At the r²SCAN+rVV10 shifted to the HSE06 gap level, BaCa2Se3 (P-3m1) shows a refractive index at long wavelengths of 2.24, an electronic permittivity of 5.03, a refractive index at 589 nm of 2.36, a birefringence at long wavelengths of 0.015, a birefringence at 589 nm of 0.023 and a Abbe number of 13.
According to r²SCAN+rVV10 shifted to the HSE06 gap, hexagonal disodium diselenide (P6_3/mmc, No. 194) has a refractive index at long wavelengths of 2.24, an electronic permittivity of 5.00, a refractive index at 589 nm of 2.37, a birefringence at long wavelengths of 0.592, a birefringence at 589 nm of 1.062 and an onset of direct absorption at 1 per μm of 1.43 eV.
According to r²SCAN+rVV10 shifted to the HSE06 gap, monoclinic Rb2VPoSe2 (C2/m, No. 12) has a refractive index at long wavelengths of 2.31, an electronic permittivity of 5.32, a refractive index at 589 nm of 2.62, a birefringence at long wavelengths of 0.469, a birefringence at 589 nm of 0.810 and an onset of direct absorption at 1 per μm of 1.99 eV.
At the r²SCAN shifted to the HSE06 gap level, trigonal cesium mercury cadmium fluoride Cs3HgCd2F9 (P-3m1, No. 164) shows a refractive index at long wavelengths of 1.60, an electronic permittivity of 2.56, a refractive index at 589 nm of 1.62, a birefringence at long wavelengths of 0.000, a birefringence at 589 nm of 0.000 and a Abbe number of 54.